## Bi2Al2Au in C2/c, monoclinic, under uniaxial strain of -0.5% in the [001] direction
PBE results
density of states within about 0.2 eV of the Fermi level: 0.341 states/eV per atom

## VTaSe5 in I4mm, tetragonal
PBE results
density of states within about 0.2 eV of the Fermi level: 0.562 states/eV per atom
spin polarisation near the Fermi level: 38.93 %
largest spin moment on one atom: 0.925 μB

## D022 Ni3V
LDA results
density of states within about 0.2 eV of the Fermi level: 0.663 states/eV per atom
mean Fermi velocity: 2.744 10⁵ m/s

## α-yttrium
RPBE results
density of states within about 0.2 eV of the Fermi level: 1.978 states/eV per atom
mean Fermi velocity: 2.587 10⁵ m/s
Drude plasma energy (mean over directions): 3.941 eV
Drude plasma energy (in the basal plane): 3.285 eV
Drude plasma energy (along c): 5.000 eV
resistivity times mean free path, ρλ (mean over directions): 10.38 10⁻¹⁶ Ω m²

## antiperovskite CdCNi3
LDA results
density of states within about 0.2 eV of the Fermi level: 0.796 states/eV per atom

## AlMoN2 in P3m1, trigonal
PBE results
density of states within about 0.2 eV of the Fermi level: 0.766 states/eV per atom
mean Fermi velocity: 2.274 10⁵ m/s
shear modulus (Hill average): 73.95 GPa
Young's modulus (Hill average): 198.2 GPa
elastic constant C11: 272.6 GPa
elastic constant C12: 130.9 GPa

## Zr2CN in R-3m, rhombohedral, +1% (0001) biaxial strain, out-of-plane dimension fixed
RPBE results
density of states within about 0.2 eV of the Fermi level: 0.267 states/eV per atom
mean Fermi velocity: 7.846 10⁵ m/s
energy relative to the unstrained cell: 4.507 meV/atom
mean in-plane stress, positive in tension: 5.407 GPa

## ditungsten carbide in P-31m, trigonal, biaxially strained by -2.25% in the (0001) plane
optB86b-vdW results
density of states within about 0.2 eV of the Fermi level: 0.616 states/eV per atom
energy relative to the unstrained cell: 19.52 meV/atom
mean in-plane stress, positive in tension: -10.28 GPa

## Al4NiRhRu2 in R-3m, rhombohedral
PBE results
density of states within about 0.2 eV of the Fermi level: 0.194 states/eV per atom

## beta-brass (ZnCu) in Pm-3m, cubic, biaxially strained by -1.2% in the (110) plane
WC results
density of states within about 0.2 eV of the Fermi level: 0.244 states/eV per atom
mean Fermi velocity: 12.94 10⁵ m/s

## GeSb2SeTe3 in R3m, rhombohedral, biaxially strained by -1.6% in the (0001) plane
rev-vdW-DF2 results
remark: doubtful
density of states within about 0.2 eV of the Fermi level: 0.250 states/eV per atom

## ordered Hf0.5Zr0.5C in R-3m, rhombohedral, biaxially strained by -1% in the (0001) plane
PBE results
density of states within about 0.2 eV of the Fermi level: 0.147 states/eV per atom
energy relative to the unstrained cell: 4.254 meV/atom
mean in-plane stress, positive in tension: -5.452 GPa